DFT results

Compound	System	Method	Remark	Result
SiO2 glass	one Ne atom, at rest in the lowest-energy site of one cell, centered 2.95 Å from the nearest atom of the pristine glass, shortest contact Ne–O 2.97 Å	r²SCAN+rVV10	a learned potential made the glass	Bader charge of Ne -0.02 e; largest displacement of an atom of the glass 0.01 Å; strain energy of the glass 0.00 eV
Sb_6 cluster on the clean GaN(10-10) surface	unreacted adsorbed state	rev-vdW-DF2	the same calculation in r2SCAN+rVV10 missed its lab check; a larger cell may hold a lower, longer shape; the flat form isn't level	energy of the heaped or upright form less the flat-lying form -0.58 eV